## Cs2TlBr3 [C2/m, #12]
GGA-PBE results
density: 4.25 g/cm3
energy relative to the most stable decomposition products: 8 meV atom⁻¹
E_coh: 2.75 eV atom⁻¹

## Tl3Mo3Se4 [P63/m, #176], no spin
r²SCAN results
density: 7.68 g/cm3
E_coh: 3.86 eV atom⁻¹
DOS at EF: 0.01 per eV per atom

## CuVO(PO4) [Cc, #9]
r²SCAN+rVV10 results
density: 4.28 g/cm3
E_coh: 5.53 eV atom⁻¹

## V3SeBr7 [Cm, #8]
r²SCAN+U+rVV10 results
density: 4.59 g/cm3
energy relative to the most stable decomposition products: 58 meV atom⁻¹

## KNaLiP [P21/m, #11]
LAK results
density: 1.73 g/cm3

## K4AlCr2F12 [P42/mmc, #131]
r²SCAN+U results
density: 3.23 g/cm3
energy relative to the most stable decomposition products: 57 meV atom⁻¹
DOS at EF: 0.05 per eV per atom

## RbSc(CO3)2 [R-3m, #166]
r²SCAN+rVV10 results
density: 3.20 g/cm3
E_coh: 6.06 eV atom⁻¹

## cadmium metaborate [Ama2, #40]
r²SCAN results
density: 5.32 g/cm3
E_coh: 5.78 eV atom⁻¹

## CaCu5-type YbCu5
r²SCAN results
density: 9.39 g/cm3
energy relative to the most stable decomposition products: -39 meV atom⁻¹
E_coh: 3.75 eV atom⁻¹
DOS at EF: 0.64 per eV per atom

## ordered W0.5Mo0.5Si2 [P4/mmm, #123]
r²SCAN results
density: 8.11 g/cm3
energy relative to the most stable decomposition products: -1 meV atom⁻¹
DOS at EF: 0.067 per eV per atom

## RbSnTaO5 [P21/m, #11]
r²SCAN results
density: 5.84 g/cm3
energy relative to the most stable decomposition products: 67 meV atom⁻¹
E_coh: 5.69 eV atom⁻¹

## α-sodium manganese dioxide
r²SCAN results
density: 4.25 g/cm3
energy relative to the most stable decomposition products: -59 meV atom⁻¹
E_coh: 4.57 eV atom⁻¹
experiment: NaMnO2 (β, Pmmn): density = 4.2 g/cm³

## BaPt2 [Fd-3m]
r²SCAN results
density: 13.74 g/cm3
E_coh: 5.33 eV atom⁻¹
DOS at EF: 0.46 per eV per atom

## WCoSi [P4122], no spin
r²SCAN results
density: 12.48 g/cm3
E_coh: 6.11 eV atom⁻¹
DOS at EF: 0.74 per eV per atom

## HgSc2Se4 [P-1, #2]
r²SCAN+rVV10 results
density: 5.71 g/cm3
energy relative to the most stable decomposition products: 45 meV atom⁻¹
E_coh: 4.29 eV atom⁻¹

## Ca2CrSiN4 [C2, #5]
r²SCAN+rVV10 results
density: 3.62 g/cm3
energy relative to the most stable decomposition products: 109 meV atom⁻¹
E_coh: 5.23 eV atom⁻¹
DOS at EF: 0.05 per eV per atom

## tungsten diselenide [R3m, #160]
GGA-PBE results
density: 7.67 g/cm3
energy relative to the most stable decomposition products: -561 meV atom⁻¹
E_coh: 5.11 eV atom⁻¹
experiment: WSe2 (P63/mmc): density = 9.2 g/cm³, cohesive energy = 5.13 eV per atom (heats of formation)

## lithium zinc phosphide [F-43m, #216]
LAK results
density: 3.58 g/cm3
energy relative to the most stable decomposition products: -122 meV atom⁻¹

## Cr2TaWO8 [P2, #3]
r²SCAN results
density: 7.76 g/cm3
E_coh: 6.35 eV atom⁻¹

## iridium tetrafluoride [Fdd2, #43]
GGA-PBE results
density: 6.40 g/cm3
energy relative to the most stable decomposition products: 28 meV atom⁻¹
E_coh: 3.77 eV atom⁻¹
DOS at EF: 0.65 per eV per atom

## Ti3Co [Cmcm, #63]
GGA-PBE results
density: 5.43 g/cm3
E_coh: 5.42 eV atom⁻¹
DOS at EF: 1.36 per eV per atom

## K2SiP2 [Ibam]
r²SCAN+rVV10 results
density: 2.10 g/cm3
energy relative to the most stable decomposition products: -104 meV atom⁻¹
E_coh: 3.36 eV atom⁻¹

## ZnHfN2 [P63mc]
r²SCAN results
density: 9.36 g/cm3
energy relative to the most stable decomposition products: -65 meV atom⁻¹
E_coh: 5.52 eV atom⁻¹

## LiCaVO4 [Imma, #74]
r²SCAN results
density: 3.06 g/cm3
E_coh: 5.67 eV atom⁻¹

## Ba2Cr5O10 [C2/m, #12]
r²SCAN results
density: 4.99 g/cm3
E_coh: 5.51 eV atom⁻¹
DOS at EF: 0.21 per eV per atom

## NaMgMn2Te4 [I-4, #82]
GGA-PBE results
density: 4.06 g/cm3
energy relative to the most stable decomposition products: 120 meV atom⁻¹
E_coh: 2.89 eV atom⁻¹
DOS at EF: 0.56 per eV per atom

## Lu3MgN [Pm-3m, #221]
r²SCAN results
density: 8.86 g/cm3
energy relative to the most stable decomposition products: 33 meV atom⁻¹
E_coh: 4.71 eV atom⁻¹
DOS at EF: 0.70 per eV per atom

## Cs2S2O7 [Imm2]
r²SCAN results
density: 3.27 g/cm3
E_coh: 4.24 eV atom⁻¹

## Zr2N2Se [P-3m1]
r²SCAN results
density: 6.26 g/cm3
energy relative to the most stable decomposition products: 13 meV atom⁻¹
E_coh: 6.58 eV atom⁻¹

## cubic CsHgCl3 [Pm-3m, #221]
r²SCAN+rVV10 results
density: 4.96 g/cm3
energy relative to the most stable decomposition products: 7 meV atom⁻¹
E_coh: 2.59 eV atom⁻¹

## YbLuCuSe3 [Cmcm, #63]
r²SCAN+rVV10 results
density: 8.25 g/cm3
energy relative to the most stable decomposition products: 33 meV atom⁻¹
E_coh: 4.85 eV atom⁻¹

## ThTiI6 [R-3, #148]
r²SCAN+rVV10 results
density: 5.44 g/cm3
energy relative to the most stable decomposition products: 68 meV atom⁻¹
E_coh: 3.65 eV atom⁻¹